- MoO$_{3}$(C$_{6}$H$_{4}$O$_{2}$)²⁻ ion in water solution, distorted trigonal bipyramidal, singlet, ligand bound by 2 phenolic O; ligand, in any protonation state: catecholate: B3LYP-D4/C-PCM with no outer waters shortest bond length from Mo to the ligand's phenolic O 2.066 Å, longest bond length from Mo to the ligand's phenolic O 2.155 Å, shortest bond length from Mo to oxo 1.751 Å, longest bond length from Mo to oxo 1.757 Å